Calculated properties

4H-SiC (space group P63mc), In replacing C (In_C), 4H polytype, hexagonal C site, charge state +2, 3 unpaired electrons, free-carrier scattering neglected, defect concentration 1×10²⁰ cm⁻³, T = 300 K, RTA / PBEsol (partly with r²SCAN force constants) + T-matrix and Boltzmann transport (remark: the same calculation in r2SCAN missed its lab check on dopants that give free carriers; the defect's scattering is probably a little low; leaves out scattering by the defect's spin or reorientation; from a small supercell, whose images affect the defect strongly) / phonon frequency f_50 at 50% of the accumulated κ_ph: 4.5 THz / phonon mean free path ℓ at which the normalised accumulated κ is 50%: 200 nm